First-principles data

reaction Si(CH3)(N(C(CH3)(NCH3))(CH3))* → Me-amd* + SiCH3* on Ni(111), Me-amd: N,N'-dimethylacetamidinate by RPBE//rev-vdW-DF2 (remark: not checked against measurements) → reaction energy (each species adsorbed separately) -0.19 eV
P replacing Ti at the (011) twin boundary of C54-type TiSi2, 3.53 solute atoms nm⁻², cell setting with a shortest and c longest by r2SCAN → shortest P-Si distance 2.31 Å, shortest P-Ti distance 2.67 Å, Bader charge of the P solute -1.10 e, expansion normal to the boundary, relative to the clean one 0.13 Å
β-trisilicon tetranitride, Ta_i center, most stable geometry for each charge state by DD-r2SCAN (remark: the supercell may bias an open shell's anisotropy; not checked against measurements) → slope of the formation energy with tensile biaxial strain in the (001) plane (charge 0) 50 meV/%, slope of the formation energy with tensile strain under uniaxial stress along [100] (charge 0) 15 meV/%
non-crystalline In–Ga–Zn oxide with [In]:[Ga]:[Zn] = 1:1:2, O atom (bonded to 3 Ga; to 1 In and 3 Ga without the defect; 3.42 Å from the defect) at interstitial H (charge -1; as H on metal; nearest metals Zn at 1.7 Å, Zn at 1.7 Å, Ga at 2.5 Å, Zn at 3.0 Å and Ga at 3.2 Å) by LAK on r2SCAN geometries (remark: such values missed their lab check; a learned potential made the glass; usually not the lowest form at this charge) → quadrupole coupling C_Q of ¹⁷O -3.31 MHz
melt-quenched amorphous InGaZnO4 (quench rate 270 K/ps), O atom (neighbours Ga at 1.82 Å (which has 4 O), Ga at 1.86 Å (4 O), Zn at 1.98 Å (5 O); 3.28 Å from the defect) at an O vacancy (charge 0; the missing O was bonded to 2 In and 2 Zn; nearest metals In at 1.4 Å, Zn at 2.0 Å, Zn at 2.0 Å, Zn at 3.3 Å and Ga at 3.3 Å) by LAK on r2SCAN geometries (remark: such values missed their lab check; a learned potential made the glass; the structure isn't a minimum in HSE06; includes a lasting rearrangement of the glass) → quadrupole coupling C_Q of ¹⁷O 4.10 MHz, field-gradient asymmetry η 0.71
surface Al vacancy on Al/Zr-terminated ZrAl(111) (CrB structure), unreconstructed surface, lowest-energy termination by PBEsol (remark: not checked against measurements) → effective formation energy (against the bulk, stoichiometric crystal at 300 °C) 0.80 eV
reaction Si(OH)3(CH3) + H2O2 → Si(OH)3(OCH3) + H2O in aqueous solution, non-ionized species at 1 mol·L⁻¹ in pure water, solvent not modeled explicitly by ωB97M-V/SMD//B3LYP-D4 (remark: checked against only a few measurements) → Gibbs energy of reaction at 25 °C -326.7 kJ/mol, electronic energy of reaction -344.3 kJ/mol
Si at the hcp Ru Σ13 (31-40)[0001] symmetric tilt boundary, solute coverage of one atom per 0.83 nm² by r2SCAN (remark: only its sign was checked against measurements; the host has moments that may be an artifact) → Rice-Wang change in the work of separation per solute atom (negative if embrittling) (solute left where the cleavage finds it) -0.21 eV, change in the work of separation per area (solute left where the cleavage finds it) -0.04 J/m²
one N atom replacing one O atom in amorphous In-Ga-Zn oxide (In:Ga:Zn atomic ratio 3:1:2), parent site O, CN = 3: Ga 1.80 Å, In 2.07 Å, In 2.24 Å, Fermi level: CBM, references: ½N2, ½O2 by r2SCAN (remark: a learned potential made the glass; not checked against measurements, and a related check on crystals missed; one site in one model) → formation energy (charge +1) 4.64 eV, formation energy (charge -1) 4.37 eV
non-crystalline In–Ga–Zn oxide with [In]:[Ga]:[Zn] = 5:1:6, Zn atom (neighbours O at 1.90, 2.01, 2.02 and 2.05 Å; H at 1.71 Å; nearest metal Zn at 2.88 Å; 1.71 Å from the defect) at an O vacancy holding two H (charge +1; as two H on metals; the missing O was bonded to 2 In and 1 Ga; nearest metals Ga at 1.7 Å, In at 2.1 Å, Zn at 3.1 Å, In at 3.3 Å and Zn at 3.3 Å) by r2SCAN (remark: a learned potential made the glass; the structure isn't a minimum in HSE06; this form is never the stable one in HSE06) → net s spin on the atom (in its PAW sphere) -0.014 electrons, net p spin on the atom (in its PAW sphere) 0.006 electrons, net d spin on the atom (in its PAW sphere) 0.095 electrons
an extra Ca atom in hydrogenated amorphous silicon nitride (SiN:H) with 20% H, charge +2, mean over cells' lowest sites by r2SCAN (remark: this method missed its lab check; the glass is a bond-switching model; the guest binds to a flaw of the glass in some cells) → distance from Ca to its nearest atom 2.43 Å
polar orthorhombic (Pca21) ZrO2 with Ti on 6.25% of the cation sites, clamped to the polar phase's (111) plane at +3% biaxial strain, in its own lowest orientation, one quasi-random Zr30Ti2O64 cell by r2SCAN+rVV10 (remark: not checked against measurements; the best-oriented polar phase is strongly distorted) → shortest edge of the pseudocubic cell 5.102 Å, middle edge of the pseudocubic cell 5.106 Å, longest edge of the pseudocubic cell 5.349 Å
Nd/Ta co-substituted rutile TiO2 (1 Nd and 1 Ta per 8 f.u., each replacing one Ti), lowest-energy configuration found, relaxed to zero stress, space group P1, parent rutile axes with a ≤ b by r2SCAN+rVV10 (remark: not checked against measurements; functionals give different forms of the rutile cell; undoped rutile TiO2 comes out much too soft; includes local shifts around the defects) → mean polar displacement of Ti along a 0.082 Å, mean polar displacement of Ti along b 0.032 Å, mean polar displacement of Ti along c 0.023 Å
bare Rh(111), surface Rh atom (bonded to 9 Rh, and to F of the adsorbate; 0.1 Å above the adsorbate-free surface's top heavy atom; one of 3 alike) beside intact adsorbed WF6, coverage 1.01 per nm² by r2SCAN ΔSCF on r2SCAN+rVV10 geometries (remark: its lab check passed, but had no case like this) → core-level Rh 3d5/2 binding energy (from the Fermi level, calibrated to one measured line) 306.98 eV, core-level Rh 3d5/2 binding-energy shift (relative to the substrate's own line) -0.24 eV, initial-state part of the Rh 3d5/2 shift (relative to the substrate's own line) -0.28 eV, final-state (screening) part of the Rh 3d5/2 shift (relative to the substrate's own line) 0.04 eV
pristine amorphous HfO2 surface, etch step ClF3(g) → ClF (near the surface, with no covalent bond to it) + F (on 1 Hf) + F (on 1 O) (ClF3 breaking its Cl-F bond), 1.19 nm² surface cell by HSE06-D3(BJ)//r2SCAN+rVV10 (remark: not checked against measurements; one patch of a glass that a learned potential made) → reaction energy (from the separated reactants to the product) -2.48 eV
bare (010) surface of NiSi (space group Pnma, b < a and b < c), surface Ni atom (bonded to 4 Si, and to C and Zn of the adsorbate; 0.2 Å above the adsorbate-free surface's top heavy atom) beside reacted ZnEt2 (split into C2H5Zn (on Ni and Si) and C2H5 (on Si)), surface coverage 0.44 nm⁻² by r2SCAN ΔSCF on r2SCAN+rVV10 geometries (remark: its lab check passed, but had no case like this; the thin slab distorts; the surface is metastable, as it has a lower form; its calibration, in a metal, may not carry over; other products may be lower) → core-level Ni 2p3/2 binding energy (from the Fermi level, calibrated to one measured line) 852.92 eV
monoclinic gallium sesquioxide, v_O center, 3-coordinate O site, mean O–Ga bond length 1.91 Å, spin-only moments 1 μB (charge +1) and 0 μB (charge 0), charge 0 in a higher-lying local minimum by HISS (remark: one charge is never the lowest (negative U); such values missed their lab check) → relaxation energy (charge +1, from the geometry of charge 0) 1.53 eV, Huang Rhys factor (charge +1, from the geometry of charge 0) 54, effective phonon energy (charge +1, along the +1/0 configuration coordinate) 25 meV, relaxation energy (charge 0, from the geometry of charge +1) 1.35 eV, Huang Rhys factor (charge 0, from the geometry of charge +1) 45, effective phonon energy (charge 0, along the +1/0 configuration coordinate) 25 meV
hydroxyl-covered (0001) face of alpha-Al2O3 bearing 15.3 bridged OH groups per square nanometre, C atom (in C2H6Ga; bonded to 3 H and Ga; one of 2 alike) of the adsorbed product of the step O-H* + GaMe3 → O-GaMe2* + CH4, surface coverage 0.73 nm⁻² by PBEsol ΔSCF on r2SCAN+rVV10 geometries (remark: not checked against measurements; the product may have lower forms) → core-level C 1s binding-energy shift (relative to C bonded to 3 H and Ga in gaseous GaMe3) -1.37 eV
dissociative electron attachment to gas-phase IrH3 yielding H⁻ and IrH2 by PBE0-D3(BJ)//ωB97X-D3(BJ) (remark: not checked against measurements) → thermochemical threshold energy at 0 K 2.49 eV
zinc-blende GeSi, S_Ge center, modeled as ordered, spin-1/2 defects of charge +1 at 1 × 10²⁶ m⁻³, scattering by free carriers omitted by r2SCAN + T-matrix and Boltzmann transport (remark: this method missed its lab check on dopants that give free carriers; leaves out scattering by the defect's spin or reorientation; rough, as its electronic state depends on the k-points; the real, disordered material conducts heat much less well; its structure depends on the supercell's size) → mean phonon-defect scattering rate (0.5 THz) 0.032 ns⁻¹, mean phonon-defect scattering rate (1 THz) 0.59 ns⁻¹, mean phonon-defect scattering rate (1.5 THz) 4.0 ns⁻¹, mean phonon-defect scattering rate (2 THz) 24 ns⁻¹, mean phonon-defect scattering rate (3 THz) 54 ns⁻¹, mean phonon-defect scattering rate (4 THz) 64 ns⁻¹
gas-phase dissociative ionization e⁻ + SiMe2(NC4H8) → SiMe(NC4H8) + CH3⁺ + 2 e⁻, ligand: pyrrolidino by r2SCAN-D4//ωB97X-D3(BJ) (remark: not checked against measurements) → thermochemical threshold energy at 0 K 12.25 eV
gas-phase dissociative ionization e⁻ + ZnH(OtBu) → ZnH⁺ + OtBu + 2 e⁻ by r2SCAN-D4//ωB97X-D3(BJ) (remark: not checked against measurements) → thermochemical threshold energy at 0 K 11.76 eV
pair of neutral Mg and Pd atoms in vacuum, lowest state found, impact parameter b = 0, vs. Ecm by scalar-relativistic LDA (remark: not checked against measurements) → distance of closest approach (at 1000 eV) 0.509 Å, distance of closest approach (at 3000 eV) 0.340 Å
reaction OsOF(g) + e⁻ → OsO⁺(g) + F⁻(g) + e⁻ by ωB97M-V//ωB97X-D3(BJ) (remark: not checked against measurements; a ground state's spin is unsure) → thermochemical threshold energy at 0 K 11.14 eV